Formula, System, Method, Remark, Result
polar orthorhombic (Pca21) Hf0.5Zr0.5O2 with Gd on 6.25% of the cation sites and compensating vacancies on 1.56% of the O sites, "(001) film at -3% biaxial strain, one quasi-random Hf15Zr15Gd2O63 cell, lowest unconstrained path found for polarization reversal in 32 formula units", HSE06 on r2SCAN+rVV10 geometries, 4f levels left out, calculated VBM–CBM gap (at the transition state) 5.01 eV
"layered hexagonal AlN co-doped with 25 cat% Zn and 25 cat% Si, held flat", "zero pressure, one Al24Zn12Si12N48 SQS", HSE06 on r2SCAN+rVV10 geometries, this method missed its lab check, calculated VBM–CBM gap (counting any defect levels) 2.93 eV
"TiO2 in the rutile structure with Ti partially replaced by La and V (1 and 1, respectively, in 8 formula units)", "lowest in energy of the arrangements tried, cell shape and volume relaxed, space group P1", DD-PBE0 on r2SCAN+rVV10 geometries, not checked against measurements; the rutile cell is partly reconstructed, calculated VBM–CBM gap 3.73 eV
B1-phase AlN with Zn occupying 8.33% and Hf occupying 8.33% of cation sites, "zero pressure, one Al40Zn4Hf4N48 SQS", r2SCAN, the same calculation in HSE06 missed its lab check, calculated VBM–CBM gap (counting any defect levels) 2.67 eV
tetragonal (P42/nmc) ZrO2 doped with 6.25 at.% Ge (cation basis), "in-plane lattice fixed to the polar phase's (111) plane at +1% biaxial strain, most stable orientation of this phase, one Zr30Ge2O64 special quasirandom structure", PBEsol, not checked against measurements, calculated VBM–CBM gap (counting any defect levels) 4.10 eV
"(La, N) co-substituted perovskite SrHfO3 (1 La on Sr sites and 1 N on O sites per 8 formula units)", "lowest in energy of the configurations tested, no applied stress, space group Pm", DD-PBE0 on r2SCAN+rVV10 geometries, not checked against measurements, calculated VBM–CBM gap 5.06 eV
"tetragonal P42/nmc phase of HfO2 with La (12.5% of cation sites) and Ti (6.25% of cation sites), charge-balanced by vacancies on 3.12% of the O sublattice", "zero pressure, one Hf26La4Ti2O62 SQS", HSE06 on r2SCAN+rVV10 geometries, "not checked against measurements; the tetragonal cell is distorted, and is tetragonal only on average", calculated VBM–CBM gap (counting any defect levels) 4.80 eV
HfO2 with the monoclinic P21/c crystal structure, "epitaxial constraint: polar phase (111), biaxial strain +3%, orientation chosen by lowest energy for this phase", HSE06 on r2SCAN+rVV10 geometries, not checked against measurements, calculated VBM–CBM gap 5.90 eV
wurtzite GaN with 18.8% Zn on the cation sublattice compensated by V_N on 6.25% of N sites, "zero pressure, one Ga39Zn9N45 SQS", HSE06 on r2SCAN+rVV10 geometries, this method missed its lab check, calculated VBM–CBM gap (counting any defect levels) 1.55 eV
"Sc-doped layered hexagonal AlN (33.3% of cation sites, layers held flat)", "epitaxial constraint: wurtzite-phase (0001), biaxial strain -1%, single quasirandom configuration, Al32Sc16N48", HSE06 on r2SCAN+rVV10 geometries, this method missed its lab check, calculated VBM–CBM gap (counting any defect levels) 2.50 eV
"tetragonal (P42/nmc) phase of ZrO2 doped with Sr on 6.25% of cation sites, with 3.12% of the O sites vacant for charge compensation", "zero pressure, one Zr30Sr2O62 SQS", r2SCAN, not checked against measurements, calculated VBM–CBM gap (counting any defect levels) 4.54 eV
5-layer stack of WS2 in AbA BcB CbC AcA CaC stacking, "site letters run upward through the stack, cations lowercase and anions uppercase", LDA, not checked against measurements, calculated VBM–CBM gap 0.93 eV
tetragonal (P42/nmc) Hf0.5Zr0.5O2 with Sb on 12.5% of the cation sites and compensating vacancies on 3.12% of the O sites, "stress-free, one quasi-random Hf14Zr14Sb4O62 cell", HSE06 on r2SCAN+rVV10 geometries, "not checked against measurements; the tetragonal cell is distorted, and is tetragonal only on average", calculated VBM–CBM gap (counting any defect levels) 3.83 eV
antiparallel-stacked heterobilayer of HfS2 atop H-phase MoTe2 with the stacking sequence AbA BaC, "stacking written from the bottom layer up, anion sites capitalized, lattice mismatch fully accommodated by strain", rev-vdW-DF2, "not checked against measurements; rough, as the gap is nearly or fully closed", calculated VBM–CBM gap 0.01 eV
monoclinic (P21/c) ZrO2 with Ge on 6.25% of the cation sites and uncompensated vacancies on 1.56% of the O sites, "stress-free, one quasi-random Zr30Ge2O63 cell", HSE06 on r2SCAN+rVV10 geometries, not checked against measurements, calculated VBM–CBM gap (counting any defect levels) 3.54 eV
layered hexagonal (held flat) Al0.67Sc0.33N with Ca on 4.17% of the cation sites and O on 4.17% of the anion sites, "stress-free, one quasi-random Al30Sc16Ca2N46O2 cell", HSE06 on r2SCAN+rVV10 geometries, this method missed its lab check, calculated VBM–CBM gap (counting any defect levels) 2.74 eV
"Mg-Mo co-doped m-ZrO2 (P21/c), 3.12 cat% Mg and 3.12 cat% Mo", "zero pressure, one Zr30MgMoO64 SQS", r2SCAN+rVV10, not checked against measurements, calculated VBM–CBM gap (counting any defect levels) 2.06 eV
monoclinic (P21/c) Hf0.5Zr0.5O2 with La on 6.25% of the cation sites and compensating vacancies on 1.56% of the O sites, "clamped to the polar phase's (001) plane at -1% biaxial strain, in its own lowest orientation, one quasi-random Hf15Zr15La2O63 cell", r2SCAN+rVV10, not checked against measurements, calculated VBM–CBM gap (counting any defect levels) 4.02 eV
polar o-HfO2 with 3.12% of the cations replaced by Mg and 1.56% of the O sites left vacant as compensation, "(111)-oriented film at +2% biaxial strain, single Hf31MgO63 special quasirandom structure", HSE06 on r2SCAN+rVV10 geometries, not checked against measurements, calculated VBM–CBM gap (counting any defect levels) 5.37 eV
perovskite-structured KTaO3, "(001) film at +3% biaxial strain, space group Amm2", PBEsol, not checked against measurements, calculated VBM–CBM gap 2.54 eV
polar orthorhombic (Pca21) Hf0.5Zr0.5O2 with Si on 6.25% of the cation sites, "fully relaxed, one Hf15Zr15Si2O64 SQS, uniform shift-across (SA) switching path through Pbcm, O passing through the cation planes", HSE06 on r2SCAN+rVV10 geometries, -, calculated VBM–CBM gap (at the transition state) 5.56 eV
polar orthorhombic (Pca21) HfO2 with In on 6.25% of the cation sites and compensating vacancies on 1.56% of the O sites, "(001) film at +2% biaxial strain, one quasi-random Hf30In2O63 cell", HSE06 on r2SCAN+rVV10 geometries, not checked against measurements, calculated VBM–CBM gap (counting any defect levels) 5.03 eV
rutile TiO2 with 1 Al for Ti and 1 interstitial H in 8 formula units, "lowest arrangement found, (101) film clamped to the lattice of RuO2, space group P1", r2SCAN+rVV10, not checked against measurements; for one orientation of the dopants, calculated VBM–CBM gap 2.60 eV
rutile TiO2, "(110) film at +0.5% biaxial strain, space group Imma", r2SCAN+rVV10, not checked against measurements; its symmetry isn't settled, calculated VBM–CBM gap 2.21 eV